Relaxed structures from a DFT study of these cases:
- an O vacancy with Mg in place of Hf beside it near the interface of monoclinic HfO2(001) on amorphous SiO2
- an O vacancy near the interface of monoclinic HfO2(001) on amorphous SiO2

They can include metastable forms and reference structures, such as a clean host or a free molecule. Learned potentials proposed many of the starting structures, and made any amorphous part.

A periodic cell (Hf49MgO177Si39, charge -1, net moment 1 μB), relaxed in r2SCAN:
266
Lattice="11.4649 0 0 0.1224 11.5557 0 0 0 26.6217" pbc="T T T"
O 0.545 4.085 0.046
O 10.497 1.843 0.101
O 2.884 8.644 0.112
O 7.936 8.832 0.113
O 3.457 11.325 0.086
O 1.17 6.734 0.21
O 6.154 4.165 0.295
O 2.783 2.299 0.499
O 9.639 5.295 0.52
O 0.584 9.315 0.519
O 7.451 0.249 0.618
Hf 5.679 11.4 0.686
O 5.446 7.005 0.777
Hf 3.534 6.772 0.984
Hf 9.994 9.012 0.987
Hf 0.784 2.229 1.222
Hf 7.758 4.484 1.244
Hf 9.124 0.782 1.405
Hf 4.728 3.185 1.378
Hf 0.131 5.58 1.587
Hf 2.411 10.098 1.566
O 3.611 4.881 1.748
Hf 6.817 7.986 1.688
O 1.205 0.319 1.783
O 8.305 2.677 1.796
O 5.847 9.727 1.885
O 10.632 7.353 2.005
O 5.469 1.436 2.346
O 10.129 10.682 2.4
O 0.909 3.768 2.537
O 7.747 6.158 2.46
O 3.291 8.348 2.579
O 10.812 1.738 2.728
O 8.613 8.661 2.728
O 6.292 4.008 2.816
O 1.689 6.267 2.809
O 3.856 10.955 2.79
O 3.529 2.832 3.218
O 10.332 5.114 3.228
O 8.143 0.552 3.288
O 1.237 9.724 3.262
O 5.893 7.576 3.506
Hf 7.138 2.286 3.689
Hf 2.615 4.605 3.703
Hf 9.497 6.966 3.724
Hf 0.326 11.549 3.66
Hf 4.833 9.342 3.769
Hf 3.967 1.045 4.039
Hf 1.775 7.928 4.144
Hf 8.659 10.293 4.109
Hf 10.857 3.342 4.153
Hf 6.323 5.676 4.175
O 1.937 0.729 4.439
O 8.847 3.046 4.476
O 4.324 5.378 4.459
O 6.648 10.027 4.451
O 11.231 7.543 4.575
O 5.862 1.299 5.031
O 10.543 10.545 5.046
O 1.306 3.623 5.089
O 8.225 5.919 5.109
O 3.647 8.237 5.163
O 11.146 1.459 5.311
O 6.591 3.76 5.382
O 2.068 6.068 5.403
O 8.955 8.376 5.383
O 4.375 10.712 5.372
O 3.586 2.038 5.884
O 1.363 9.005 5.909
O 8.268 11.256 5.94
O 10.486 4.364 5.953
O 5.965 6.552 6.056
Hf 1.584 1.702 6.303
Hf 8.466 4.031 6.348
Hf 6.276 10.931 6.32
Hf 3.936 6.326 6.373
Hf 10.853 8.613 6.365
Hf 9.899 0.412 6.712
Hf 5.31 2.705 6.721
Hf 0.758 5.047 6.785
Hf 7.711 7.326 6.805
Hf 3.102 9.642 6.779
O 8.908 2.196 7.071
O 4.346 4.483 7.12
O 6.684 9.082 7.078
O 11.366 6.87 7.246
O 2.208 11.47 7.159
O 10.893 10.279 7.648
O 6.189 1.009 7.668
O 1.64 3.328 7.693
O 4.011 7.92 7.745
O 8.575 5.62 7.757
O 0.069 1.269 7.886
O 6.998 3.592 8.004
O 2.447 5.883 8.021
O 9.373 8.169 8.048
O 4.782 10.48 7.987
O 8.856 0.094 8.533
O 4.21 2.341 8.515
O 2.004 9.242 8.502
O 11.173 4.721 8.593
O 6.666 7.008 8.68
Hf 7.886 1.849 8.91
Hf 3.305 4.151 8.957
Hf 5.67 8.775 8.951
Hf 1.054 11.085 8.964
Hf 10.25 6.498 9.105
Hf 0.102 2.839 9.348
Hf 4.687 0.555 9.358
Hf 7.147 5.176 9.432
Hf 2.451 7.489 9.401
Hf 9.485 9.847 9.391
O 7.431 9.514 9.647
O 9.558 2.577 9.737
O 5.093 4.872 9.784
O 2.862 11.545 9.914
O 0.537 7.02 10.012
O 11.36 9.875 10.153
O 6.591 0.834 10.273
O 1.993 3.125 10.283
O 4.364 7.731 10.35
O 0.465 1.022 10.403
O 8.967 5.45 10.386
O 7.275 3.3 10.627
O 2.828 5.562 10.597
O 5.175 10.139 10.609
O 9.669 7.97 10.806
O 4.271 1.677 11.043
O 2.1 8.864 11.087
O 9.073 10.897 11.148
O 11.196 3.89 11.198
Hf 2.209 1.254 11.504
Hf 4.739 5.87 11.534
O 6.71 6.124 11.451
Hf 7.218 10.4 11.477
Hf 9.155 3.499 11.649
Hf 0.09 8.338 11.757
Hf 3.762 9.324 11.847
Hf 6.058 2.161 11.877
Hf 1.431 4.627 11.933
Mg 10.38 0.164 12.262
Hf 8.39 7.011 12.349
O 7.368 8.709 12.388
O 5.084 3.953 12.463
O 1.51 6.87 12.608
O 3.626 11.235 12.649
O 6.054 0.101 12.77
O 2.476 3.002 12.761
O 0.899 0.512 12.88
O 4.079 7.601 12.919
O 11.389 9.927 12.89
O 7.738 2.477 13.075
O 9.253 4.857 13.126
O 10.447 7.011 13.134
O 3.317 5.273 13.235
Si 3.863 3.465 13.512
O 4.635 1.905 13.62
O 0.429 4.757 13.614
Si 2.791 6.787 13.579
Si 4.684 0.275 13.652
O 9.26 0.53 13.82
Si 10.527 5.528 13.916
O 2.036 9.444 14.006
Si 0.987 10.86 14.018
O 8.043 6.923 14.341
Si 8.203 1.522 14.378
O 1.975 0.167 15.052
O 6.8 0.883 15.088
O 3.769 3.663 15.089
O 2.623 7.192 15.128
O 4.626 11.066 15.051
O 11.3 10.789 15.21
O 10.406 5.37 15.524
Si 2.002 8.665 15.462
O 9.36 8.843 15.554
O 8.405 2.404 15.811
Si 8.297 7.617 15.76
O 0.497 8.473 15.983
Si 10.725 9.554 16.046
Si 3.255 11.12 15.964
Si 6.994 1.804 16.436
O 6.884 8.092 16.379
Si 4.441 3.72 16.534
O 2.879 9.602 16.45
O 5.842 2.925 16.619
O 4.67 5.291 16.795
O 8.847 6.673 16.994
Si 10.156 5.737 17.071
O 3.46 0.476 17.251
O 3.351 3.114 17.561
O 11.429 6.564 17.636
O 4.599 7.819 17.574
O 10.463 10.035 17.562
Si 6.093 8.446 17.724
O 7.049 0.955 17.816
O 6.204 10.047 17.824
Si 4.128 6.307 17.918
O 2.537 6.188 18.078
Si 3.034 1.683 18.232
O 9.995 4.532 18.182
O 1.474 1.573 18.616
Si 6.988 11.157 18.698
Si 1.095 6.391 18.76
Si 10.075 10.515 19.034
O 6.633 7.819 19.146
O 8.464 10.673 19.18
O 4.878 5.846 19.278
O 10.702 0.345 19.371
O 3.961 1.597 19.539
Si 10.704 4.315 19.65
O 0.646 5.129 19.671
O 1.185 7.709 19.664
Si 0.371 1.405 19.789
O 11.041 2.785 19.989
Si 6.112 6.564 20.03
O 6.007 11.35 19.974
O 10.651 9.419 20.089
O 7.344 5.554 20.266
O 1.782 10.084 20.472
Si 4.786 0.771 20.639
Si 0.651 8.91 20.561
O 9.755 4.838 20.862
O 1.154 0.967 21.163
O 5.715 1.806 21.444
Si 8.289 5.047 21.48
O 5.485 6.927 21.498
O 3.773 11.547 21.533
Si 2.174 11.221 21.573
O 5.171 4.283 21.946
O 7.682 3.632 22.056
O 0.545 8.45 22.111
Si 6.175 3.063 22.313
Si 5.026 5.782 22.553
O 8.296 6.199 22.649
O 1.705 10.615 23.029
O 3.544 5.915 23.125
Si 0.751 9.335 23.443
O 6.028 2.512 23.842
O 6.009 5.849 23.838
Si 7.41 6.61 23.964
O 10.781 9.812 23.99
O 7.137 8.173 24.241
O 10.125 0.705 24.334
O 1.715 4.702 24.345
O 11.26 2.982 24.41
O 8.278 10.421 24.51
O 3.522 1.443 24.574
Si 3.222 5.208 24.56
O 1.358 8.411 24.616
O 10.719 5.5 24.753
Si 9.805 10.773 24.821
Si 4.802 2.448 24.877
O 4.137 3.91 24.908
Si 0.346 4.362 25.059
Si 11.099 1.613 25.205
O 8.158 6.019 25.278
Si 7.275 9.41 25.299
O 1.129 1.053 25.665
O 3.447 6.229 25.733
O 5.937 10.188 25.713
Si 9.69 6.212 25.772
Si 2.765 1.092 25.969
O 10.139 7.723 26.005
Si 1.386 8.22 26.213
O 5.224 1.838 26.34
O 9.97 10.773 26.437

A periodic cell (Hf49MgO177Si39, charge -1, net moment 1 μB), relaxed in r2SCAN:
266
Lattice="11.4649 0 0 0.1224 11.5557 0 0 0 26.6217" pbc="T T T"
O 10.485 1.854 0.11
O 0.521 4.099 0.064
O 2.878 8.658 0.107
O 7.934 8.85 0.116
O 3.449 11.34 0.093
O 1.163 6.751 0.212
O 6.165 4.181 0.306
O 2.78 2.318 0.513
O 9.64 5.324 0.529
O 0.587 9.335 0.524
O 7.45 0.274 0.623
Hf 5.678 11.424 0.703
O 5.448 7.038 0.775
Hf 3.539 6.799 0.993
Hf 9.995 9.038 0.99
Hf 0.777 2.256 1.231
Hf 7.766 4.512 1.256
Hf 9.121 0.807 1.413
Hf 4.738 3.209 1.388
Hf 0.138 5.606 1.599
Hf 2.416 10.12 1.567
Hf 6.826 8.005 1.693
O 1.2 0.338 1.776
O 8.317 2.708 1.812
O 3.628 4.911 1.763
O 5.872 9.754 1.902
O 10.639 7.378 2.006
O 5.483 1.467 2.358
O 10.138 10.713 2.402
O 7.757 6.189 2.47
O 0.927 3.796 2.551
O 3.305 8.383 2.584
O 10.819 1.774 2.735
O 8.622 8.693 2.73
O 6.307 4.042 2.832
O 1.705 6.3 2.815
O 3.876 10.992 2.779
O 3.563 2.876 3.237
O 10.342 5.146 3.239
O 8.148 0.584 3.291
O 1.26 9.762 3.28
O 5.9 7.606 3.509
Hf 0.224 0.032 3.66
Hf 7.162 2.327 3.707
Hf 2.641 4.643 3.714
Hf 9.512 7.004 3.729
Hf 4.856 9.381 3.769
Hf 3.995 1.079 4.043
Hf 8.677 10.328 4.113
Hf 10.879 3.38 4.167
Hf 6.338 5.714 4.192
Hf 1.795 7.96 4.154
O 1.958 0.808 4.407
O 8.873 3.074 4.502
O 4.342 5.413 4.486
O 6.671 10.051 4.473
O 11.248 7.59 4.569
O 5.889 1.343 5.044
O 10.564 10.58 5.042
O 1.334 3.664 5.106
O 8.246 5.96 5.117
O 3.676 8.277 5.176
O 11.167 1.497 5.31
O 6.623 3.808 5.4
O 2.088 6.11 5.419
O 8.973 8.421 5.381
O 4.399 10.759 5.359
O 3.621 2.075 5.911
O 1.391 9.009 5.928
O 8.296 11.328 5.932
O 10.523 4.409 5.966
O 5.985 6.62 6.062
Hf 1.612 1.757 6.285
Hf 6.3 10.991 6.328
Hf 8.502 4.09 6.364
Hf 3.954 6.383 6.401
Hf 10.874 8.667 6.358
Hf 9.924 0.456 6.711
Hf 5.341 2.766 6.743
Hf 0.799 5.094 6.809
Hf 7.731 7.381 6.811
Hf 3.142 9.681 6.773
O 2.186 11.479 7.049
O 8.977 2.267 7.123
O 6.753 9.161 7.121
O 4.406 4.557 7.153
O 11.364 6.901 7.234
O 10.917 10.33 7.626
O 6.245 1.075 7.684
O 1.69 3.375 7.714
O 8.6 5.684 7.761
O 4.053 7.974 7.784
O 0.123 1.334 7.878
O 7.04 3.655 8.012
O 2.481 5.939 8.043
O 9.396 8.232 8.045
O 4.816 10.55 7.957
O 8.869 0.128 8.527
O 2.064 9.323 8.516
O 4.308 2.451 8.566
O 11.192 4.753 8.63
O 6.685 7.063 8.681
Hf 7.939 1.904 8.926
Hf 1.108 11.14 8.883
Hf 3.353 4.232 8.995
Hf 5.704 8.848 8.975
Hf 10.305 6.588 9.077
Hf 0.222 2.886 9.348
Hf 4.725 0.627 9.365
Hf 7.105 5.242 9.428
Hf 9.443 9.892 9.417
Hf 2.541 7.586 9.483
O 2.747 0.255 9.712
O 9.659 2.53 9.833
O 7.447 9.515 9.761
O 5.122 4.918 9.878
O 0.59 7.125 9.938
O 11.359 10.027 10.152
O 6.677 0.86 10.295
O 2.067 3.192 10.309
O 0.466 1.035 10.396
O 8.979 5.488 10.364
O 4.497 7.739 10.421
O 5.184 10.25 10.541
O 7.334 3.366 10.585
O 2.875 5.617 10.639
O 9.762 7.949 10.782
O 4.422 1.627 11.142
O 2.191 8.844 11.118
O 9.055 10.973 11.152
O 11.309 3.879 11.251
Hf 9.297 3.804 11.466
O 6.762 6.149 11.533
Hf 2.214 1.197 11.569
Hf 4.761 5.961 11.643
Hf 7.172 10.46 11.624
Mg 10.876 11.48 11.598
Hf 0.194 8.338 11.752
Hf 6.245 2.153 11.867
Hf 1.62 4.607 12.044
Hf 3.906 9.501 11.961
Hf 8.471 7.064 12.402
O 3.062 11.174 12.382
O 7.607 8.787 12.454
O 5.182 3.813 12.62
O 1.514 6.86 12.559
O 2.617 2.893 12.819
O 11.261 9.972 12.753
O 0.605 0.671 12.923
O 8.279 2.702 12.875
O 7.212 0.587 13.012
O 4.049 7.706 13.032
O 9.385 5.04 13.054
O 5.517 10.462 13.101
O 3.352 5.377 13.248
O 10.537 7.157 13.245
Si 4.062 3.045 13.561
O 0.488 4.797 13.643
Si 2.757 6.862 13.6
O 4.84 1.552 13.674
Si 8.409 1.391 13.85
Si 10.627 5.643 13.947
Si 0.625 10.948 13.999
O 1.662 9.526 14.101
Si 5.171 11.532 14.267
O 8.046 6.893 14.374
O 3.923 10.887 15.007
O 10.694 10.858 14.953
O 3.824 3.472 15.063
O 2.318 7.243 15.115
O 1.377 0.176 15.276
O 8.028 1.776 15.398
O 6.082 0.177 15.492
O 10.44 5.416 15.547
Si 1.582 8.661 15.473
O 8.896 9.032 15.686
Si 8.141 7.594 15.802
O 11.486 8.513 15.869
Si 10.341 9.68 15.981
Si 2.717 11.06 16.054
Si 6.75 1.365 16.342
O 6.661 7.814 16.401
Si 4.452 3.564 16.531
O 5.816 2.679 16.573
O 2.343 9.552 16.601
O 4.674 5.139 16.798
O 8.877 6.751 17.01
Si 10.182 5.812 17.091
O 3.159 0.377 17.29
O 3.325 3.015 17.543
O 10.332 10.266 17.487
O 4.455 7.706 17.639
O 11.461 6.612 17.687
O 7.109 0.765 17.802
Si 5.967 8.307 17.754
Si 4.084 6.148 17.923
O 6.195 9.895 17.853
O 2.502 5.977 18.082
O 9.989 4.589 18.188
Si 2.916 1.631 18.26
O 1.368 1.651 18.698
Si 6.972 11.007 18.738
Si 1.118 6.342 18.808
Si 10.04 10.497 19.04
O 6.548 7.703 19.161
O 4.84 5.694 19.284
O 8.43 10.542 19.292
O 10.634 0.311 19.503
O 3.913 1.511 19.513
Si 10.649 4.326 19.675
O 0.603 5.113 19.727
O 1.331 7.655 19.709
Si 0.281 1.415 19.871
O 10.721 9.308 19.919
O 10.918 2.783 20.033
Si 6.042 6.452 20.045
O 5.955 11.276 19.971
O 7.286 5.468 20.294
Si 0.7 8.881 20.521
O 1.776 10.105 20.47
Si 4.759 0.731 20.63
O 9.713 4.866 20.884
O 1.112 0.979 21.217
O 5.707 1.788 21.392
Si 8.249 5.021 21.512
O 5.418 6.864 21.496
O 3.625 0 21.565
Si 2.148 11.23 21.593
O 5.148 4.241 21.99
O 7.667 3.597 22.094
O 0.517 8.467 22.082
Si 6.159 3.016 22.313
Si 4.993 5.744 22.584
O 8.246 6.191 22.662
O 1.686 10.606 23.039
O 3.511 5.886 23.148
Si 0.723 9.329 23.431
O 6.003 2.442 23.83
O 5.978 5.855 23.865
Si 7.379 6.617 23.983
O 10.752 9.808 23.973
O 10.123 0.707 24.334
O 7.11 8.183 24.255
O 11.218 2.998 24.425
O 1.709 4.664 24.38
O 8.261 10.432 24.511
O 3.504 1.445 24.588
Si 3.21 5.188 24.589
O 1.33 8.411 24.612
O 10.717 5.524 24.761
Si 9.791 10.777 24.816
Si 4.793 2.432 24.884
O 4.153 3.905 24.922
Si 0.323 4.368 25.076
Si 11.082 1.621 25.214
O 8.151 6.038 25.29
Si 7.261 9.424 25.307
O 1.117 1.079 25.675
O 5.928 10.207 25.732
O 3.438 6.216 25.754
Si 9.686 6.237 25.779
Si 2.75 1.108 25.986
O 10.135 7.748 26.007
Si 1.377 8.235 26.212
O 5.221 1.846 26.353
O 9.966 10.783 26.431

A periodic cell (Hf49MgO177Si39, charge +2), relaxed in r2SCAN:
266
Lattice="11.4649 0 0 0.1224 11.5557 0 0 0 26.6217" pbc="T T T"
O 0.545 4.061 0.041
O 10.484 1.825 0.105
O 2.874 8.618 0.079
O 7.936 8.835 0.137
O 3.435 11.295 0.098
O 1.163 6.715 0.2
O 6.107 4.137 0.302
O 2.769 2.267 0.503
O 0.582 9.287 0.486
O 7.441 0.241 0.622
O 9.65 5.263 0.563
Hf 5.67 11.381 0.655
O 5.457 6.987 0.76
Hf 3.543 6.756 0.928
Hf 9.994 8.993 0.974
Hf 0.773 2.208 1.21
Hf 7.727 4.473 1.221
Hf 9.114 0.766 1.394
Hf 4.687 3.16 1.364
Hf 2.384 10.065 1.538
Hf 0.122 5.561 1.569
Hf 6.811 7.979 1.678
O 1.181 0.291 1.802
O 8.282 2.668 1.812
O 3.583 4.876 1.761
O 5.822 9.711 1.895
O 10.633 7.342 2.031
O 5.444 1.426 2.367
O 10.113 10.666 2.425
O 0.883 3.751 2.537
O 7.73 6.14 2.463
O 3.261 8.328 2.569
O 10.798 1.717 2.744
O 8.598 8.642 2.749
O 6.272 3.999 2.821
O 1.645 6.248 2.839
O 3.815 10.928 2.808
O 3.478 2.801 3.213
O 10.308 5.09 3.241
O 8.116 0.526 3.287
O 1.198 9.69 3.26
O 5.863 7.55 3.503
Hf 7.107 2.257 3.663
Hf 2.588 4.584 3.678
Hf 9.481 6.937 3.71
Hf 4.805 9.315 3.745
Hf 0.305 11.516 3.652
Hf 3.941 1.022 4.017
Hf 10.825 3.322 4.132
Hf 1.738 7.907 4.12
Hf 8.645 10.277 4.102
Hf 6.298 5.657 4.151
O 1.911 0.692 4.47
O 8.822 2.99 4.517
O 4.296 5.344 4.478
O 6.631 10 4.467
O 11.203 7.514 4.622
O 5.828 1.267 5.042
O 1.268 3.584 5.101
O 8.187 5.891 5.12
O 10.524 10.507 5.108
O 3.604 8.204 5.164
O 11.113 1.428 5.347
O 6.561 3.729 5.393
O 2.027 6.029 5.421
O 8.928 8.351 5.411
O 4.345 10.672 5.385
O 3.556 2.033 5.881
O 1.329 8.999 5.928
O 8.249 11.28 5.942
O 10.453 4.361 5.951
O 5.927 6.546 6.059
Hf 1.562 1.706 6.272
Hf 8.445 4.002 6.325
Hf 3.904 6.29 6.344
Hf 6.255 10.922 6.293
Hf 10.828 8.583 6.37
Hf 9.877 0.383 6.723
Hf 5.28 2.682 6.699
Hf 3.081 9.607 6.748
Hf 0.723 5.014 6.765
Hf 7.668 7.309 6.773
O 4.32 4.46 7.146
O 6.662 9.076 7.102
O 8.967 2.208 7.181
O 2.219 11.471 7.208
O 11.309 6.827 7.29
O 6.165 0.998 7.685
O 1.6 3.317 7.713
O 8.536 5.615 7.767
O 3.957 7.902 7.754
O 10.881 10.24 7.786
O 0.067 1.234 7.931
O 6.981 3.569 8.005
O 2.402 5.849 8.023
O 4.744 10.458 7.997
O 9.322 8.163 8.079
O 8.761 0.037 8.521
O 4.165 2.306 8.524
O 1.931 9.217 8.513
O 11.075 4.634 8.611
O 6.629 6.99 8.692
Hf 7.848 1.833 8.921
Hf 3.26 4.115 8.938
Hf 5.633 8.746 8.924
Hf 1.097 11.098 8.902
Hf 10.143 6.424 9.059
Hf 4.671 0.527 9.325
Hf 0.041 2.803 9.358
Hf 7.084 5.143 9.405
Hf 2.435 7.449 9.353
Hf 9.346 9.841 9.376
O 7.391 9.479 9.689
O 5.055 4.866 9.788
O 9.546 2.318 9.976
O 0.472 6.928 9.998
O 2.841 11.458 9.986
O 6.533 0.813 10.278
O 1.925 3.039 10.294
O 4.314 7.712 10.341
O 11.284 9.866 10.305
O 8.919 5.263 10.38
O 0.413 0.924 10.472
O 7.24 3.264 10.586
O 2.775 5.496 10.597
O 5.154 10.12 10.611
O 9.616 7.809 10.818
O 4.203 1.637 11.04
O 2.028 8.743 11.067
O 9.003 10.96 11.173
O 11.145 3.779 11.254
Hf 2.209 1.243 11.496
Hf 4.697 5.865 11.519
O 6.679 6.13 11.501
Hf 7.152 10.409 11.5
Hf 9.093 3.535 11.654
Hf 11.537 8.005 11.684
Hf 5.982 2.172 11.848
Hf 3.688 9.33 11.766
O 11.305 10.034 11.766
Mg 10.493 0.397 11.973
Hf 1.4 4.553 11.958
O 4.987 3.946 12.39
Hf 8.319 7.027 12.442
O 7.353 8.745 12.456
O 1.477 6.751 12.56
O 3.579 11.187 12.743
O 6.021 0.13 12.789
O 2.449 2.981 12.799
O 3.962 7.678 12.939
O 0.886 0.542 12.966
O 7.481 2.804 13.096
O 9.23 4.929 13.109
O 9.637 1.788 13.154
O 10.473 7.048 13.223
O 3.306 5.293 13.259
Si 3.845 3.485 13.526
O 4.609 1.921 13.616
O 0.375 4.734 13.618
Si 2.728 6.784 13.577
Si 4.653 0.298 13.664
Si 10.5 5.527 13.976
O 1.665 9.624 14.01
Si 8.399 1.997 14.205
Si 1.079 11.189 14.277
O 8.127 6.966 14.423
O 7.402 0.837 14.895
O 11.035 10.935 14.85
O 3.807 3.725 15.087
O 2.348 7.283 15.053
O 4.666 11.25 15.144
O 1.969 0.278 15.37
Si 1.843 8.775 15.443
O 9.255 9.061 15.537
O 10.37 5.332 15.565
O 8.505 2.706 15.71
Si 8.368 7.705 15.832
Si 10.582 9.835 16
O 0.392 8.813 16.118
Si 3.36 11.127 16.132
Si 7.228 1.763 16.282
O 2.962 9.562 16.303
O 5.904 2.7 16.355
Si 4.569 3.612 16.495
O 6.928 8 16.458
O 4.876 5.146 16.871
O 9.125 6.909 17.042
Si 10.308 5.812 17.116
O 10.382 10.578 17.395
O 3.533 0.312 17.507
O 3.481 2.961 17.483
O 0.254 6.502 17.503
O 7.255 0.88 17.627
O 4.676 7.726 17.614
Si 6.147 8.408 17.798
O 6.282 10.016 17.807
Si 4.297 6.184 17.975
O 2.713 6.022 18.138
Si 3.106 1.654 18.339
O 10.067 4.687 18.283
Si 7.067 11.169 18.634
O 1.531 1.577 18.655
Si 1.274 6.39 18.753
Si 10.123 10.665 18.996
O 6.692 7.836 19.23
O 8.513 10.702 19.213
O 5.06 5.767 19.328
O 10.734 0.434 19.526
O 1.385 7.778 19.552
O 3.997 1.724 19.663
Si 10.79 4.413 19.746
O 0.71 5.256 19.753
O 10.799 9.408 19.765
O 6.038 11.468 19.834
Si 0.452 1.473 19.873
O 11.167 2.88 20.016
Si 6.225 6.556 20.115
O 7.485 5.592 20.362
Si 0.753 8.959 20.43
O 1.847 10.165 20.421
Si 4.863 0.807 20.667
O 9.859 4.861 20.993
O 1.264 1.024 21.221
O 5.845 1.753 21.508
O 3.866 11.53 21.531
Si 8.382 5.044 21.594
O 5.541 6.899 21.556
Si 2.256 11.24 21.581
O 5.245 4.24 21.95
O 0.527 8.524 21.984
O 7.761 3.621 22.133
Si 6.256 3.041 22.363
Si 5.056 5.728 22.57
O 8.343 6.165 22.789
O 1.763 10.585 23.007
O 3.554 5.842 23.094
Si 0.764 9.323 23.375
O 6.051 2.508 23.894
O 5.999 5.784 23.889
O 10.809 9.807 23.964
Si 7.387 6.556 24.053
O 10.108 0.684 24.338
O 1.678 4.719 24.329
O 7.111 8.12 24.301
O 11.257 2.956 24.405
Si 3.203 5.168 24.532
O 8.291 10.368 24.505
O 3.525 1.392 24.575
O 1.337 8.366 24.558
O 10.666 5.456 24.77
Si 9.815 10.741 24.806
Si 4.791 2.415 24.879
O 4.086 3.858 24.922
Si 0.326 4.341 25.051
Si 11.084 1.591 25.2
Si 7.278 9.384 25.304
O 8.101 5.976 25.404
O 1.113 1.032 25.682
O 3.448 6.197 25.701
O 5.94 10.171 25.715
Si 9.665 6.171 25.806
Si 2.752 1.06 25.963
O 10.117 7.684 26.026
Si 1.377 8.19 26.161
O 5.201 1.803 26.355
O 9.969 10.748 26.435
